{"compound": "a-InGaZnO4 (6.9 OH/nm²)", "system": "reaction O-H* + SiHCl3 → O-SiHCl2* + HCl (first ligand exchange), periodic cell with a 1.16 nm² cross section", "method": "transition-state theory on r²SCAN+rVV10", "remark": "this method missed its lab check on barriers; a higher saddle may lie on the way; one patch of a glass that a learned potential made; other bonds change too", "log_10 k(100 °C) for barrier crossing by the adsorbed reactant (k in s⁻¹)": 5.4, "log_10 k(200 °C) for barrier crossing by the adsorbed reactant (k in s⁻¹)": 7.0, "log_10 k(300 °C) for barrier crossing by the adsorbed reactant (k in s⁻¹)": 8.1, "log_10 k(400 °C) for barrier crossing by the adsorbed reactant (k in s⁻¹)": 8.8}
{"compound": "free-standing Al2O3(001) (θ parent phase, C2/m, thickness of 6 cation layers)", "system": "orientation referred to a 11.8 Å × 2.9 Å × 5.6 Å cell, 2×1 periodic cell, after adsorption of 3 H2O per 34 Å² on each face", "method": "r²SCAN+rVV10", "remark": "not checked against measurements; some molecules are loosely bound and turn easily; sensitive to the arrangement of H; the k-mesh can miss a band edge", "IP (surface with the higher vacuum level) [eV]": 7.42, "ionisation energy I measured to the lower of the slab's two vacuum levels [eV]": 6.94, "E_vac − E_CBM at the surface with the higher vacuum level [eV]": 1.81, "electron affinity of the surface with the lower vacuum level [eV]": 1.33, "theoretical bandgap energy (counting any surface states) [eV]": 5.61}
{"compound": "MgAl2O4 spinel", "space_group": "Fd-3m", "system": "carbon at the aluminum position, chemical potentials referenced to the elemental phases", "method": "HSE06", "remark": "not checked against measurements", "energy of defect formation with the Fermi level at the gap centre [eV]": 9.24, "stable charge state q at midgap EF [e]": 1, "defect formation energy ΔHD,q (q = +1, EF = EV) [eV]": 5.65, "defect formation energy ΔHD,q (q = 0, EF = EV) [eV]": 9.96, "defect formation energy ΔHD,q (q = -1, EF = EV) [eV]": 14.93}
{"compound": "Mg-Si co-doped wurtzite AlN with 8.33% Mg and 8.33% Si on the cation sites", "system": "(0001) growth plane, +2% biaxial strain, one quasi-random Al40Mg4Si4N48 simulation cell, free of domain walls", "method": "r²SCAN+rVV10", "remark": "not checked against measurements", "piezoelectric tensor element e33 [C/m²]": 1.91, "piezoelectric tensor element e31 [C/m²]": -0.48, "piezoelectric tensor element e15 [C/m²]": -0.18, "piezoelectric modulus e31,f of a laterally clamped film [C/m²]": -1.13}
{"compound": "dissociative electron attachment to gas-phase WO2I yielding I⁻ and WO2", "method": "CCSD(T)//ωB97X-D3(BJ)", "remark": "not checked against measurements; some of this molecule's thresholds have a large triples correction", "Eth (thermochemical, 0 K) [eV]": 0.42}
{"compound": "Si(001)-(2×1):H with one C atom immediately below the reaction site, which is itself not part of the H coverage", "system": "reaction Ge2H6(g) → GeH3* + GeH3* (dissociative adsorption) at the two atoms of one dimer (bare Si and bare Si), 2.36 nm² slab cell", "method": "transition-state theory on HSE06-D3(BJ)//r²SCAN+rVV10 with a ωB97M-V cluster correction", "remark": "r2SCAN+rVV10 missed its lab check on barriers; a lower path may exist", "base-10 logarithm of the rate constant (s⁻¹) at 800 °C, with the adsorbed state as the initial state": 8.3, "base-10 logarithm of the rate constant (s⁻¹) at 1000 °C, with the adsorbed state as the initial state": 8.9}
{"compound": "clean Co(0001) surface", "system": "surface Co atom (bonded to 9 Co, and to N of the adsorbate; 0.4 Å above the adsorbate-free surface's top heavy atom) beside intact adsorbed SiMe3(NMe2), 1.19 nm⁻² coverage", "method": "RPBE ΔSCF on r²SCAN+rVV10 geometries", "remark": "its lab check passed, but had no case like this; about the mean of a spin-split line", "ΔBE(Co 2p3/2) vs. the substrate peak [eV]": -0.22}
{"compound": "polar orthorhombic (Pca21) ZrO2 with Sc on 3.12% of the cation sites and Nb on 3.12% of the cation sites", "system": "stress-free, one quasi-random Zr30ScNbO64 cell", "method": "GGA-PBEsol", "direction-averaged clamped-strain static permittivity": 26.8, "static relative permittivity εr along the long axis a at constant strain": 23.1, "εb at fixed strain (static)": 29.4, "static dielectric constant parallel to the polarization axis c at constant strain": 28.0}